Calculated properties

With r²SCAN, we obtain for La<sub>3</sub>Ru in No. 62 a Drude plasma energy of 1.8 eV, a r.m.s. band velocity at the Fermi level of 0.19 ×10⁶ m/s, an electron–phonon coupling-weighted log-average phonon energy ħω_log of 6.5 meV, an α²F(ω)/ω-weighted RMS phonon energy of 7.9 meV, an Eliashberg function moment 2∫ω α²F(ω) dω of 72 meV² and an energy below which phonons contribute 50% of the EPC constant λ of 6.5 meV. With r²SCAN, we obtain for Ti2Pd3 in Cmcm a plasma frequency along the a axis of 2.7 eV, a plasma frequency along the b axis of 3.1 eV and a ħω_p,c of 3.3 eV. With r²SCAN, we obtain for Y<sub>3</sub>NiPt<sub>2</sub>Zn<sub>3</sub> in No. 189 a Drude plasma energy of 4.0 eV, a r.m.s. band velocity at the Fermi level of 0.40 ×10⁶ m/s, an electron–phonon coupling-weighted log-average phonon energy ħω_log of 12 meV, an α²F(ω)/ω-weighted RMS phonon energy of 14 meV, an Eliashberg function moment 2∫ω α²F(ω) dω of 110 meV² and an energy below which phonons contribute 50% of the EPC constant λ of 12 meV. With r²SCAN, we obtain for Rh<sub>5</sub>Ga<sub>6</sub> in No. 71 a Drude plasma energy of 4.3 eV, a r.m.s. band velocity at the Fermi level of 0.59 ×10⁶ m/s, an electron–phonon coupling-weighted log-average phonon energy ħω_log of 14 meV, an α²F(ω)/ω-weighted RMS phonon energy of 16 meV, an Eliashberg function moment 2∫ω α²F(ω) dω of 84 meV² and an energy below which phonons contribute 50% of the EPC constant λ of 14 meV.